CaLa2HfO6 (P21/c), (010) surface, 9.0 Å film; HSE; surface energy 1.05 J m⁻²
MgNi3(0001) slab (No. 194), thickness t = 6.2 Å; EAM (force field); surface energy 1.13 J m⁻²
CaY3(11-20) slab (No. 187), thickness t = 7.2 Å; r²SCAN; surface energy 0.90 J m⁻²
AuBi(110) slab (No. 225), thickness t = 18.6 Å; GGA-PBEsol; surface energy 0.63 J m⁻²
Ru7Ta6(10-11) slab (No. 166), thickness t = 4.4 Å; GGA-PBEsol; surface energy 2.98 J m⁻²
ordered LaP0.8As0.2(100) slab (No. 71), thickness t = 8.5 Å; GGA-PBEsol; surface energy 1.23 J m⁻²
Cu2LaP2(101) slab (No. 139), thickness t = 11.0 Å; HISS (remark: doubtful: it includes the strain energy of another functional's geometry); surface energy 1.03 J m⁻²
Al2Ru3Ti(010) slab (No. 65), thickness t = 19.0 Å; PET-MAD-S 1.6 (machine-learned potential); surface energy 2.30 J m⁻²